Calculated properties

Task: estimate the HSE06+D3 result for InSb3S6 (Cmc21).
Answer: formation enthalpy -0.3 eV per atom

Task: estimate the r2SCANh result for Tl8HfTi7W8O40F8 (Cm).
Answer: formation enthalpy -2.6 eV per atom

Task: estimate the PBEsol result for a (20-21)-oriented Al$_{3}$Th surface (P6$_{3}$/mmc).
Answer: work function 4.0 eV

Task: estimate the r²SCAN result for a (010)-oriented YGe$_{3}$ surface (Cmcm).
Answer: surface energy 0.9 J/m^2

Task: estimate the HSE06+D3 result for W$_{7}$OsS$_{16}$ (Cm).
Answer: formation enthalpy -0.7 eV per atom

Task: estimate the DD-r2SCANH result for RhHoSr$_{3}$O$_{6}$ (R-3c) (remark: 4f levels left out).
Answer: difference between the lowest direct and fundamental band gaps (E$_{dir}$ − E$_{g}$) in DD-r2SCANH 0.08 eV

Task: estimate the r²SCAN result for the (111) surface of CdTiO3 (Pna21).
Answer: surface energy 1.2 J/m^2

Task: estimate the r²SCAN result for a (11-20)-oriented rhombohedral NbKO$_{3}$ surface.
Answer: surface energy 1.0 J/m^2